Calculated properties

[r2SCAN+rVV10] a-Al2O3 (7.2 OH/nm²), reaction [C6H5S]* + Mo(CO)6 → [C6H5S]Mo(CO)5* + CO at a full inhibitor layer of benzenethiol (bound by PhSH + OH* → C6H5S* + H2O; 2.7 per nm²), 1.11 nm² cell (remark: not checked against measurements; one patch of a glass that a learned potential made; the slab has a lower form): reaction energy with the products still adsorbed, referenced to the separated reactants = -0.27 eV, overall reaction energy, separated reactants to separated products = -0.03 eV
[RPBE//rev-vdW-DF2] breakdown of CCHCHCCCHCC already adsorbed on iridium (211) into CCHCHCCCHC* and adsorbed C (remark: not checked against measurements): energy of reaction with all species adsorbed separately = -0.05 eV
[RPBE//rev-vdW-DF2] breakdown of CCC already adsorbed on Si-terminated NiSi2(111) into C2* and adsorbed C (remark: not checked against measurements): energy of reaction with all species adsorbed separately = 0.92 eV
[r2SCAN+rVV10//rev-vdW-DF2] reaction MoHCp2* → MoCp2* + H* on Mo(321) (remark: this method puts whole depositions too far uphill): energy of reaction with all species adsorbed separately = -0.40 eV
[RPBE//r2SCAN+rVV10] Si(100)(2×1)-F, one F atop each dimer atom, etch step (*Si)2(*SiF)SiF + F2(g) → (*Si)(*SiF)SiF2 + *SiF (F2 breaking the Si-Si back bond), 1.18 nm² cell (remark: not checked against measurements): ΔE_rxn (separated reactants → product) = -6.09 eV
[optB88-vdW//rev-vdW-DF2] reaction RhCl2* + H* → RhCl* + HCl* on the Al/Rh-terminated RhAl(110) surface (remark: this method puts whole depositions too far uphill): energy of reaction with all species adsorbed separately = 1.64 eV
[rev-vdW-DF2] HCl(ads) → Cl(ads) + H(ads) on Rh(111) with 4.0 Cl atoms per nm² preadsorbed, 1.01 nm² cell (remark: not checked against measurements; an adsorbed state may be short-lived): energy of reaction with all species adsorbed separately = -1.01 eV
[RPBE//rev-vdW-DF2] the reaction AlH2(iPr-amd)* → AlH(iPr-amd)* + H* on Al-terminated θ-CuAl2(001), iPr-amd: N,N'-diisopropylacetamidinate (remark: this method puts whole depositions too far uphill): energy of reaction with all species adsorbed separately = 0.12 eV
[optB88-vdW//r2SCAN+rVV10] a-SiO2 (4.1 OH/nm²), reaction O-H* + MoCl5 → O-MoCl4* + HCl at a full inhibitor layer of methanesulfonic acid (bound by MeSO3H + OH* → CH3SO3* + H2O; 3.4 per nm²), less one molecule per cell,, 1.45 nm² cell (remark: not checked against measurements; one patch of a glass that a learned potential made; the slab has a lower form): reaction energy with the products still adsorbed, referenced to the separated reactants = 0.47 eV
[r2SCAN+rVV10//rev-vdW-DF2] N-transfer step from adsorbed CH3N to the Ru(0001) surface, CH3N* → CH3* + N* (remark: not checked against measurements): energy of reaction with all species adsorbed separately = -0.40 eV
[r2SCAN on r2SCAN+rVV10 geometries] non-crystalline HfAl2O5, reaction Hf-O + H2O → Hf-OH + H-O of one molecule with one Hf-O bond, at one 2 Å bond picked as typical, with the attacked Hf bonded to 7 O, and the leaving O to 1 Al and 2 Hf at angles of 103° and 121° to the bond (remark: the same calculation in r2SCAN+rVV10 missed its lab check on reaction energies; a learned potential made the glass; other bonds change too; the search is unsure in glasses with a metal; the attacked bond doesn't fully break): overall reaction energy from the free gas molecule and guest-free glass to the product (negative if downhill) = 0.31 eV
[PBE0-D3(BJ) on r2SCAN+rVV10 geometries] porous OSG (SiCOH) with CH3/Si = 2/3 (Si27C18O45H54 cell), reaction Si-O + NH3 → Si-NH2 + H-O of one molecule with one Si-O bond, lowest found in a search over such bonds (remark: the same calculation in r2SCAN+rVV10 missed its lab check on reaction energies; the glass is a bond-switching model): overall reaction energy from the free gas molecule and guest-free glass to the product (negative if downhill) = 0.12 eV